Simulation summary

## gas-phase ligand exchange Ir(CH2CHCHCH2)Cp + AlCl3 → Ir(CH2CHCHCH2)Cl + AlCpCl2
ωB97X-D3(BJ) results
d(Ir-C) for the reacting bond of reactant 1: 2.19 angstrom
Mayer bond index for the Ir-C bond that reacts in the first reactant: 2.16
Hirshfeld charge q_Ir in reactant 1: 0.15 e
Al–Cl interatomic distance for the bond undergoing reaction in the second reactant: 2.07 angstrom
Mayer bond order of the second reactant's reacting aluminum–chlorine bond: 1.27
net atomic charge of Al in the second reactant from Hirshfeld analysis: 0.54 e

## reactant complex of the gas-phase ligand exchange Ir(cod)Cp + AlH3 → IrH(cod) + AlH2Cp, singlet; cod: 1,5-cyclooctadiene
ωB97X-D3(BJ) results
length of the Ir–C bond that is cleaved in the reaction: 2.21 angstrom
Mayer bond index of the Ir-C bond that the reaction cleaves: 2.06
length of the Al–H bond that is cleaved in the reaction: 1.61 angstrom
Mayer bond index of the Al-H bond that the reaction cleaves: 0.95
Ir–H distance (bond formed in the reaction): 3.42 angstrom
Ir-H Mayer bond order (bond formed by the reaction): 0.00